Simulation summary

Calculations on B on Si's site in alpha-quartz SiO2 (space group P3221) with HSE06 hybrid DFT yield a displacement of the B atom from the lattice site (charge 0) of 0.62 Å.